The reaction O-H* + HfCp(NMe2)3 → O-Hf(C5H5)(NMe2)2* + HNMe2 (HfCp(NMe2)3 = (cyclopentadienyl)tris(dimethylamido)hafnium) at a full inhibitor layer of butanoic acid (bound by nPrCOOH + OH* → C4H7O2* + H2O; 3.4 per nm²) on amorphous SiO$_{2}$ film surface with an areal OH density of 4.1/nm² (1.45 nm² cell, gas at 10 Pa) was studied in transition-state theory on ωB97M-V//r2SCAN+rVV10 (remark: not checked against measurements; from a constrained structure, not a true saddle; one patch of a glass that a learned potential made; the slab has a lower form; with estimated vibrations), where its Arrhenius activation energy E$_{a}$ with the adsorbed state as initial state, T = 250 °C equals 0.90 eV, its lg(k/s⁻¹) for the reaction starting from the adsorbed state, 250 °C equals 1.6 and its log10 γ (γ = reaction probability per collision) at 250 °C equals -9.2.